Crystal & Symmetry & Method & Result \\
\hline
BeK2Po2 & No. 72 & r2SCAN+rVV10 & main component V_zz of the EFG tensor at K 0.84 ×10²¹ V/m²; K quadrupolar asymmetry parameter η_Q 0.99; magnitude of e²qQ/h at the K site 1.22 MHz; highest K NQR frequency 0.703 MHz; main component V_zz of the EFG tensor at Be -0.025 ×10²¹ V/m²; Be quadrupolar asymmetry parameter η_Q 0.82 \\
O2SeY2 & No. 164 & r2SCAN shifted to the HSE06 gap & photon energy at which the direct absorption coefficient reaches 1 μm⁻¹ 4.05 eV; calculated absorption threshold measured from the band-gap energy 0.87 eV; photon energy at which the direct absorption coefficient reaches 10 μm⁻¹ 4.80 eV; coefficient of direct absorption for 589 nm light 0.00 per μm; limiting efficiency of a 0.5-micrometre-thick solar cell based on the direct absorption spectrum 0.2 % \\
Pd4Sb12Sn & No. 204 & r2SCAN+rVV10 & cell volume per atom 25.1 Å³/atom \\
Pd2SnSr & No. 62 & r2SCAN meta-GGA & average imaginary part of the interband relative permittivity (800–2500 nm) 24 \\